## Y₃Sb₅O₁₂ (space group No. 217)
DFT-r2SCAN results
remark: without LO-TO splitting
highest phonon wavenumber at q = 0 (without LO–TO splitting): 685 cm^-1

## RbCaFe₄As₄ (space group No. 123)
DFT-r2SCAN results
remark: has imaginary modes; without LO-TO splitting
highest phonon wavenumber at q = 0 (without LO–TO splitting): 272 cm^-1

## Y₃CrO₆ (space group No. 148)
r²SCAN+U results
remark: without LO-TO splitting
highest phonon wavenumber at q = 0 (without LO–TO splitting): 634 cm^-1

## Ca₃MoO₆ (space group No. 12)
DFT-r2SCAN results
remark: has imaginary modes; without LO-TO splitting
highest phonon wavenumber at q = 0 (without LO–TO splitting): 794 cm^-1